Simulation summary

Crystal & Space group & System & Functional & Remark & Result \\
\hline
H2O2 + SiF(OH)(SiH3)2 → H2O + SiF(OH)(SiH3)(OSiH3) (in water) & - & in pure water, 1 M undissociated molecules, continuum solvation only & ωB97M-V/SMD//B3LYP-D4 & checked against only a few measurements & free energy of reaction ΔGr (T = 25 °C) -547.4 kJ/mol; ΔE_rxn (electronic) -563.2 kJ/mol \\
HCHO adsorbed on Al-terminated γ-TiAl(110) & - & - & r2SCAN+rVV10//rev-vdW-DF2 & the same calculation in rev-vdW-DF2 missed its lab check; the slab's lower magnetic state isn't used & adsorption energy, with more negative values meaning stronger binding -2.27 eV; formation energy referenced to gas-phase CH4, H2O and H2 0.34 eV \\
SiF3(NHSiH3) + H3PO4 reaction leading to SiH3(NH2) + SiF3(OP(O)(OH)2) in an aqueous medium & - & in pure water, 1 M undissociated molecules, continuum solvation only & ωB97M-V/C-PCM//B3LYP-D4 & checked against only a few measurements & free energy of reaction ΔGr (T = 25 °C) -10.7 kJ/mol \\
4H-SiC & - & B_C-V_C pair, 4H polytype, charge +1, on the C site with 4 Si at 1.89 Å, atom: B with 4 Si at 1.87 to 1.95 Å, part of the defect & HSE06 ΔSCF on r2SCAN geometries & such values missed their lab check, which had only other elements & B 1s BE shift referenced to the boron-on-silicon defect with charge -1 -2.85 eV \\
gaseous Rh(CO)2(NO) & - & name: dicarbonyl(nitrosyl)rhodium & ωB97X-D3(BJ) & - & charge on the Rh atom from Hirshfeld population analysis (HPA) 0.14 e; minimum Hirshfeld charge on a single CO ligand -0.04 e; maximum Hirshfeld ligand charge q_max(CO) -0.03 e; Hirshfeld charge on the nitrosyl ligand -0.07 e \\
fourth transition state in the aqueous cleavage of the Si-N bond of Si(NH2)2F-N(SiH3)2 (a cluster model of silicon nitride) by H3PO4 & - & 3 further explicit waters, etchant at 1 mol/L, associative path; at this point: H transfer & ωB97M-V/SMD//B3LYP-D4 & - & Si–N(leaving group) Wiberg bond index 0.63; intrinsic atomic orbital partial charge on the central silicon atom 1.79 e; intrinsic atomic orbital (IAO) charge of the departing nitrogen -1.32 e \\
Cl-atom loss on electron ionization of gaseous AsCl2(NCO) (products: AsCl(NCO)⁺ + Cl + 2 e⁻) & - & - & B2GP-PLYP-D3(BJ)//ωB97X-D3(BJ) & not checked against measurements & 0 K thermochemical limit for the reaction 11.44 eV \\
amorphous SiO2 with 4.1 OH/nm² & - & reaction [C11H19O2]* + RuO4 → [C11H19O2]O2RuO2* at a full inhibitor layer of 2,2,6,6-tetramethyl-3,5-heptanedione (enol) (bound by Hthd + OH* → C11H19O2* + H2O; 1.4 per nm²), less one molecule per cell,, A = 1.45 nm², P = 10 Pa & transition-state theory on optB88-vdW//r2SCAN+rVV10 & not checked against measurements; an unconfirmed saddle; one patch of a glass that a learned potential made; the slab has a lower form; with estimated vibrations & Arrhenius activation energy for reaction from the adsorbed state (250 °C) 0.41 eV; log10[k(250 °C)/s⁻¹] for the adsorbed precursor state reacting 7.9; log₁₀ of the forward reaction rate per surface site (s⁻¹) at 250 °C, back reaction ignored 1.8 \\
amorphous In-Ga-Zn oxide (In:Ga:Zn = 2:1:1) & - & Ga atom (neighbours O at 1.82, 1.85 and 1.88 Å; H at 1.69 Å; nearest metal In at 2.98 Å; 1.69 Å from the defect) at an O vacancy holding one H (charge -1; as H on metal; the missing O was bonded to 1 In and 2 Ga; nearest metals Ga at 1.8 Å, In at 2.1 Å, Ga at 2.7 Å, In at 3.2 Å and Zn at 3.3 Å) & r2SCAN & such values missed their lab check; a learned potential made the glass; it may ionize in a larger cell; metals trap two of the electrons, and in HSE06 such forms are almost never as stable as charge +1; includes a lasting rearrangement of the glass & NQCC C_Q for Ga-71 19.4 MHz; η (EFG) 0.69 \\
RhAl & Pm-3m, cubic & unsupported nanowire of diameter 1.55 nm with its axis along [111], made, 74-atom Al37Rh37 repeat unit, axial transport at 300 K & RPBE on rescaled r2SCAN geometries & not checked against measurements; a slightly lower magnetic state may exist; the k-mesh may miscount a channel & ballistic conductance at E − EF = -0.2 eV 9.15 G₀; ballistic conductance at E − EF = -0.1 eV 9.64 G₀; ballistic conductance at E − EF = +0.1 eV 5.76 G₀; ballistic conductance at E − EF = +0.2 eV 5.70 G₀ \\
interstitial H in amorphous Ga-Zn oxide (Ga:Zn = 1:5) & - & 150-atom sample no. 5 & r2SCAN + transition-state theory & a learned potential made the glass; not checked against measurements & hydrogen/deuterium diffusion coefficient ratio, DH/DD, at 100 °C 2.4; hydrogen/deuterium diffusion coefficient ratio, DH/DD, at 200 °C 1.8; hydrogen/deuterium diffusion coefficient ratio, DH/DD, at 300 °C 1.6; hydrogen/deuterium diffusion coefficient ratio, DH/DD, at 400 °C 1.5 \\
amorphous In-Ga-Zn oxide (In:Ga:Zn = 5:1:6) & - & O atom (bonded to 2 In, 1 Ga and 1 Zn at 1.93 to 2.20 Å), defect-free, quenched sample 1 & r2SCAN with semicore states & such values missed their lab check; a learned potential made the glass & ¹⁷O quadrupole coupling constant (C_Q) 1.84 MHz \\
Si(NH2)2F-NHSiH3 + H3PO4 reaction in water (Si–N bond breaking, silicon nitride cluster model) & - & plus 4 explicit H2O, etchant conc. 1 M, proceeding associatively & ωB97M-V/C-PCM//B3LYP-D4 & this method missed its lab check; in ωB97M-V/SMD it lies below a neighboring minimum, so is no barrier from that side & Gibbs free energy of the fourth transition state (H transfer) relative to the separated reactants at 25 °C -60.5 kJ/mol \\
PCl3 adsorbed on OH-terminated amorphous Al2O3 (7.2 OH nm⁻²) & - & molecularly adsorbed at 0.90 per nm² & rev-vdW-DF2//r2SCAN+rVV10 & not checked against measurements; one small patch, and a learned potential made the glass; the surface is metastable, as it has a lower form; at best metastable, as a reacted form is lower in r2SCAN+rVV10 & Ead (negative values indicate attraction to the surface) -0.67 eV \\
rutile TiO2 with 2 Al_Ti and 1 V_O per 16-f.u. cell & - & lowest arrangement found, (001) film at 0% biaxial strain, space group Fmm2, the ideal rutile cell's axes a ≤ b, single domain at 0 K and fixed strain & LDA & the same calculation in r2SCAN+rVV10 missed its lab check; functionals disagree over twofold along one direction; functionals disagree on whether it's polar; the cell is polar, so this may be a frozen ferroelectric's response; undoped rutile TiO2 comes out much too soft & mean static relative permittivity 199; out-of-plane static κ 435; static k-value in the a direction 81.3; static εr along b 81.3; static εr along c 435 \\
hydrogenated amorphous silicon nitride (SiN:H) with 20% H (modelled as Si44N62H26) & - & reaction Si-H + H2S → Si-SH + H2 of one molecule with one Si-H bond, at one 1.48 Å bond picked as typical, with the attacked Si bonded to 1 H and 3 N, and the leaving H to 1 Si & rev-vdW-DF2 on r2SCAN+rVV10 geometries & the same calculation in r2SCAN+rVV10 missed its lab check on reaction energies; the glass is a bond-switching model & energy change on reaction (starting from the free gas and the empty glass, by-product lost to the gas phase, negative if energetically favoured) -0.16 eV \\
EtOH adsorbed on GaN(0001), with OH on three in four of the top Ga atoms and H2O on the rest & - & molecularly adsorbed at 0.95 per nm² & r2SCAN+rVV10 & the slab has an unscreened polarization field; the surface is metastable, as it has a lower form & adsorbate charge state from Bader charge analysis (net charge, electron gain negative) 0.04 e; E_vac(after adsorption) − E_vac(before adsorption) -0.24 eV \\
amorphous HfO2 on amorphous InGaZnO4 & - & mean line of the regular O atoms inside the amorphous InGaZnO4 in a stack & PBEsol on HSE06 geometries & one small model of the interface & standard deviation of per-atom O 1s shifts in the initial-state approximation 0.35 eV \\
amorphous In2O3 & - & O atom (bonded to 4 In at 2.07 to 2.36 Å), defect-free, quenched sample 2 & HSE06 on r2SCAN geometries & such values missed their lab check; a learned potential made the glass & ¹⁷O quadrupole coupling constant (C_Q) 3.05 MHz \\
C & Fd-3m, cubic & Rh_C, charge +1, defect conc. 1E20 cm-3, w/o free-carrier scattering & PBEsol (partly with r2SCAN force constants) + T-matrix and Boltzmann transport & the same calculation in r2SCAN missed its lab check on dopants that give free carriers; from a small supercell, whose images affect the defect strongly & average rate of phonon scattering by defects at 4 THz from bond-stiffness changes alone 0.16 ns⁻¹; average rate of phonon scattering by defects at 6 THz from bond-stiffness changes alone 0.85 ns⁻¹; average rate of phonon scattering by defects at 8 THz from bond-stiffness changes alone 3.2 ns⁻¹; average rate of phonon scattering by defects at 12 THz from bond-stiffness changes alone 70 ns⁻¹; average rate of phonon scattering by defects at 16 THz from bond-stiffness changes alone 130 ns⁻¹; average rate of phonon scattering by defects at 24 THz from bond-stiffness changes alone 87 ns⁻¹ \\
a-Al2O3/a-InGaZn4O7 interface with a nearby oxygen vacancy & - & in the amorphous Al2O3, 0.1 Å away from interface 1 & HSE06 & one site in one model; shallow levels aren't counted; a nearby site is lower; a lower state of another sort isn't counted; a lower structure may be missing & charge state stable throughout the band gap of amorphous InGaZn4O7 2 e \\
solution-phase oxidation by HO2⁻ of the Si–Ge linkage in SiH(OH)2–GeH3 (a cluster mimicking SiGe, with water as solvent) & - & 3 additional explicit water molecules, 1 M etchant, stepwise oxidation & ωB97M-V/C-PCM//B3LYP-D4 & this method missed its lab check & relative Gibbs energy of the pre-reactive complex (25 °C, separated reactants as zero) -19.8 kJ/mol; activation free energy from the separated reactants to the first transition state (Si–O bond formation) at 25 °C 9.5 kJ/mol; Gibbs free energy of the intermediate (adduct) relative to the separated reactants at 25 °C -15.2 kJ/mol; ΔG(TS2) vs. separated reactants (Ge–O forming, Si–Ge and O–O breaking, H transfer, 25 °C) 4.7 kJ/mol; relative free energy of the product complex (PC) at 25 °C, with the sum of the isolated reactants set to zero -484.4 kJ/mol \\
Mo(110) (clean surface) & - & reaction Ru(EtCp)(dmpd) → C14H19Ru* + H* (by C-H scission; Ru(EtCp)(dmpd) = (2,4-dimethylpentadienyl)(ethylcyclopentadienyl)ruthenium), cell footprint 1.12 nm² & r2SCAN+rVV10 & not checked against measurements & adsorbed-product state energy with respect to the isolated reactants -4.44 eV \\
amorphous 1:1:2 indium-gallium-zinc oxide & - & In atom (bonded to 5 O; 3.62 Å from the defect) at interstitial H (charge +1; as a hydroxyl; nearest metals Zn at 2.3 Å, Ga at 2.4 Å, Ga at 2.7 Å, Zn at 2.9 Å and Zn at 3.1 Å) & HSE06 on r2SCAN geometries & such values missed their lab check, which had only other elements; a learned potential made the glass; includes a lasting rearrangement of the glass; the sign means little, as η is near 1 & ¹¹⁵In C_Q 287 MHz \\
a-Si3N4 with 4.3 NH2/nm² and 4.3 NH/nm² & - & reaction [C4H10N]H* + RuO4 → [C4H10N]ORuO2(OH)* at a full inhibitor layer of butylamine (bound by BuNH2 → C4H11N*; 1.7 per nm²), A = 1.16 nm², P = 10 Pa & transition-state theory on r2SCAN+rVV10 & not checked against measurements; its edge-sharing tetrahedra may be unusually reactive; one patch of a glass that a learned potential made; the adsorbed precursor is ionized, so this holds only at about one per cell; the slab has a lower form; with estimated vibrations & log10 of the net rate per site in s⁻¹ at 150 °C, ignoring competing reactions 1.5; log10 of the net rate per site in s⁻¹ at 250 °C, ignoring competing reactions 3.0; log10 of the net rate per site in s⁻¹ at 350 °C, ignoring competing reactions 2.8 \\
bare anatase TiO2(101) & - & ordered monolayer of the carboxylic acid C19H38O2 (R-COOH → RCOO* + H*, R = octadecyl, H* on a surface anion), 3.45 molecules per nm², 2 per cell & BEEF-vdW on rev-vdW-DF2 geometries & not checked against measurements & reaction energy per molecule relative to the uncoated surface and gas-phase molecules (negative = favorable) -2.09 eV \\
aqueous deprotonation reaction [Ag(NH2OH)(H2O)3]⁺ → [Ag(NH2OH)(OH)] + H⁺ + 2 H2O & - & ligand, in any protonation state: hydroxylamine & LC-ωPBE-D3(BJ)/SMD//B3LYP-D4 with no outer waters and a literature proton hydration energy & the same calculation in ωB97M-V/SMD missed its lab check; the method's mean absolute error on like measurements is 4.1 log units & acid ionization constant (pK_a) at 25 °C 10.1 \\
CoSi2 & Fm-3m & fluorite-type structure, under a constant hydrostatic pressure of 8 GPa, in tension along [100], other stresses relaxed, stress and strain counted from the hydrostatic state & r2SCAN & run without spin, though a magnetic state lies lower at the highest stress; past the first instability in r2SCAN & stiffness of the softest long-wavelength acoustic mode at a tensile strain of 15% -0.6 GPa; stiffness of the softest long-wavelength acoustic mode at a tensile strain of 17.5% -9.6 GPa; stiffness of the softest long-wavelength acoustic mode at a tensile strain of 20% -27.1 GPa; stiffness of the softest long-wavelength acoustic mode at a tensile strain of 32.5% 42.0 GPa; stiffness of the softest long-wavelength acoustic mode at a tensile strain of 50% 7.0 GPa \\
wurtzite AlN containing 16.7 at.% boron relative to total cations & - & (0001) epitaxial film, +1% biaxial strain, alloy modeled by one Al40B8N48 SQS & r2SCAN+rVV10 & not checked against measurements & stiffened longitudinal acoustic velocity along c 11.14 km s⁻¹ \\
gas-phase ion-pair formation e⁻ + NsBu2 → CH3CH2CH(CH3)N⁺ (rearranged) + CH3CHCH2CH3⁻ + e⁻ & - & parent molecule: di-sec-butylaminyl radical & CCSD(T)//ωB97X-D3(BJ) & not checked against measurements & 0 K thermochemical limit for the reaction 9.60 eV \\
heavily nitrogen-doped SiGe (F-43m, 1.5×10²¹ dopant atoms/cm³ on 6.25% of the germanium sites) & - & ordered alloy phase, neutral dopant superlattice, r2SCAN cell parameters of the undoped host, 3m symmetry at the dopant, SOC excluded & HSE06 on r2SCAN geometries & not checked against measurements; another form is close in energy, and other methods may prefer it; one dopant per cell can't show mixed charge states & free carriers per dopant in the host bands 0.00 \\
gas-phase CH3CH2I activation by W(CO)5 through oxidative addition to yield W(C2H5)I(CO)5 & - & - & transition-state theory with Eckart tunneling on r2SCAN-D4//ωB97X-D3(BJ) & the same calculation in ωB97M-V missed its lab check on rates; may be far slower at low pressure; backside and radical paths weren't searched & log₁₀ of the rate coefficient in cm³ molecule⁻¹ s⁻¹ at 100 °C in the high-pressure limit -20.6; log₁₀ of the rate coefficient in cm³ molecule⁻¹ s⁻¹ at 200 °C in the high-pressure limit -19.4; log₁₀ of the rate coefficient in cm³ molecule⁻¹ s⁻¹ at 300 °C in the high-pressure limit -18.6; log₁₀ of the rate coefficient in cm³ molecule⁻¹ s⁻¹ at 400 °C in the high-pressure limit -18.0 \\